Computed values

| formula | case | theory | rise of the N (at 5.4 fs) [Å] | rise of the N (at 10.84 fs) [Å] | rise of the N (at 18.17 fs) [Å] | rise of the N (at 27.54 fs) [Å] | rise of the N (at 38.91 fs) [Å] | rise of the N (at 54.6 fs) [Å] |
|---|---|---|---|---|---|---|---|---|
| uncovered AlN(10-10) substrate | recoil ejection of N from the surface, kick 25° from the outward normal at a random open azimuth to the N atom, which has 3 N-Al bonds to the surface and is outermost, 0.93 nm² cell at 0 K, one trajectory after a recoil of 10.47 eV | r²SCAN molecular dynamics | 0.57 | 1.06 | 1.54 | 2.03 | 2.51 | 3.07 |